Calculated properties

Calculations on Cr3MoO8 [Cmmm] with r²SCAN+U (remark: the magnetic order is undecided) yield a largest local moment of 2.25 μB, a μ_0M_s of 0.77 T, a magnitude of the spin polarisation of the Fermi-level density of states of 100 % and an energy of the lowest non-ferromagnetic order relative to the ferromagnetic state of 3.3 meV per magnetic atom. With r²SCAN+U, we obtain for CrCsF$_6$ [R3m, rhombohedral] (remark: the magnetic order is undecided) a largest local moment of 0.86 μB, a μ_0M_s of 0.06 T and an energy of the lowest non-ferromagnetic order relative to the ferromagnetic state of 0.0 meV per magnetic atom. Calculations on Na2Fe5O8 [P-4] with r²SCAN yield a ΔH$_f$ of -1.61 eV/atom. With r²SCAN+U+rVV10, we obtain for TiCrBr$_6$ [P4$_2$/m, tetragonal] (remark: the magnetic order is undecided) a net magnetic moment μ of 0.25 μ_B/atom.